Simulation summary

When Mg₂Gd₂CaSi₃O₁₂ (space group I4₁/acd) is calculated with an estimate of Ce³⁺'s light (r2SCAN+U ΔSCF and a learned potential's force constants), the estimated Stokes shift of Ce³⁺ is 0.35 eV and the estimated width of each of Ce³⁺'s two emission bands at 300 K is 260 meV.